Calculated properties

compound; case; theory; remark; NQCC C_Q for ¹⁷O [MHz]
amorphous InGaZnO4 (cooled at 270 K/ps); "O atom (bonded to 2 In and 1 Ga; 3.84 Å from the defect) at interstitial H (charge -1; as H on metal; nearest metals Ga at 1.6 Å, Zn at 3.0 Å, In at 3.0 Å, Zn at 3.1 Å and Ga at 3.2 Å)"; LAK on r2SCAN geometries; "such values missed their lab check; a learned potential made the glass; usually not the lowest form at this charge; includes a lasting rearrangement of the glass"; 5.76